Simulation summary

- Sc4InGa (Amm2): HSE06 density of states N(E) averaged over approximately EF ± 0.4 eV 0.919 states/eV per atom
- YZr5N6 (C2/m), (010) surface, 4.9 Å film: r2SCAN WF 2.95 eV
- monoclinic Cs3TlK4S4 (Pm): r2SCAN (remark: doubtful: the cell and its end members may not have kept one structure) formation energy referenced to the Pnma phases of CsKS and TlKS 22.17 meV/atom
- tetragonal CoNi2Ga3 (P4/mmm): HSE06 (remark: doubtful: it includes the strain energy of another functional's geometry) E_f -0.31 eV/atom
- monoclinic RbHgF2Br (P21/m): PET-MAD-S 1.6 (machine-learned potential) lowest zone-centre optic mode frequency (negative when imaginary) 39.24 cm⁻¹
- orthorhombic Pd8AuIn2 (Immm): PBEsol (remark: without LO-TO splitting) maximum zone-center phonon frequency (no LO-TO splitting) 214 cm⁻¹
- tetragonal Sc5Bi4Te (I4/m), neutral Sc vacancy (next to 5 Bi and 1 Te), 30-atom simulation cell: PBEsol density of states N(E) averaged over approximately EF ± 0.4 eV 0.298 states/eV per atom
- tetragonal La2RuAgC (P4/mmm), neutral La self-interstitial, 30-atom simulation cell: vdW-DF-C09 density of states N(E) averaged over approximately EF ± 0.4 eV 0.638 states/eV per atom
- monoclinic Cu3AgBi2O6 (P21/c): HSE06 volume per atom 14.0 A^3/atom
- tetragonal Rh5Zn (P4/mmm), (101) surface, 5.2 Å thick film: PBEsol WF 4.80 eV
- tau-MnAl (P4/mmm), Cd dopant on an Al site, substitution level 1/16: TASK density of states N(E) averaged over approximately EF ± 0.4 eV 0.513 states/eV per atom, spin polarisation near the Fermi level -49.33 %, maximum atom-resolved spin moment 3.595 Bohr magnetons
- tetragonal Pt4Au (I4/m), (110) surface, 13.3 Å thick film: HISS (remark: doubtful: it includes the strain energy of another functional's geometry) surface energy 2.08 J/m²
- Ta2CrRu (Fm-3m), neutral Ru vacancy, 32-atom cell, from the pure elements: LDA formation enthalpy 2.79 eV
- rhombohedral PdAu12In6 (R-3): r2SCAN volume per atom 19.3 A^3/atom
- rhombohedral Pd6Ga8Al (R-3): r2SCAN lattice parameter a 7.348 Å, unit-cell parameter c 15.51 Å, ρ 8.403 g/cc, nearest-neighbor distance averaged over all atoms 2.533 Å, separation of the closest pair of atoms 2.524 Å
- rhombohedral Nb2Mn3Ge (R-3m), neutral antisite Ge on the Nb sublattice, 24-atom host supercell, chemical potentials taken from the elemental phases: PET-OMat-S (machine-learned potential) formation enthalpy 1.38 eV